Computed values

[MACE-MPA-0 (machine-learned potential)] Ti10Mn8FeMo [I4/mmm]: elastic constant C44 = 48.41 GPa, polycrystalline Poisson's ratio ν (Hill average) = 0.327, polycrystalline longitudinal sound velocity = 6.165 km/s, isotropic aggregate V_S = 3.126 km/s, elastic Debye temperature θ_D = 438.6 K
[DFT-PBEsol] akimotoite (magnesium metasilicate) [R3̄], -1.5% equibiaxial strain in (112̄0): computed direct band gap = 6.299 eV; vs experimental value: unstrained MgSiO3 (enstatite, Pbca): band gap = 8.8 eV (300 K, normal-incidence specular reflectance)
[DFT (r2SCAN)] MnFe2Ni [P4/mmm], +0.8% biaxial strain in the (001) plane: magnetization M = 2.48 Bohr magnetons per atom
[rVV10] monoclinic C₁₃H₉BrN₂O₂Se [P2₁/c]: polycrystalline shear modulus in the Voigt-Reuss-Hill approximation = 4.86 GPa, Hill-averaged Young's modulus = 13.13 GPa, polycrystalline Poisson's ratio ν (Hill average) = 0.352
[rVV10] cubic tetracyanoethylene (C₆N₄) [Pm3̄m]: bulk modulus = 364 GPa
[DFT-PBEsol] monoclinic LaTaN₂O [P2₁/c] (remark: doubtful): hole eff. mass (directional harmonic avg.) = 3.649 m_0
[LC-ωPBE] rhombohedral MnAl₂TiO₆ [R3] (remark: not the ground state): maximum site-projected spin moment = 4.313 μ_B
[DFT (r2SCAN)] monoclinic Hf₃RhCo₄Ir₄ [P2/m]: average Hf-site bond length (12 nearest neighbors) = 2.745 Å
[DFT-PBEsol] monoclinic HfRu₃N₄ [C2/m]: computed electronic band gap = 0.00 eV
[GAM] monoclinic IrMn₃Ag₂ [Pm]: density of electronic states g(E) within roughly 0.2 eV on either side of the Fermi level = 0.604 states/eV per atom, spin polarization near the Fermi level = -27.67 %, maximum site-projected spin moment = 3.931 μ_B
[PET-OMat-S (machine-learned potential)] tetragonal Na₂ZnSiTe₄ [I4̄]: polycrystalline shear modulus in the Voigt-Reuss-Hill approximation = 8.12 GPa, Hill-averaged Young's modulus = 21.69 GPa, elastic constant C11 = 45.48 GPa, elastic constant C12 = 15.83 GPa, elastic constant C13 = 18.96 GPa, elastic constant C33 = 19.79 GPa
[hybrid DFT (HSE06)] rhombohedral Sn₄SO₇ [R3], under +1.5% shear between [0001] and [11̄00]: computed direct band gap = 1.704 eV, E(ε) − E(0) = 0.754 meV atom⁻¹, τ = 1.330 GPa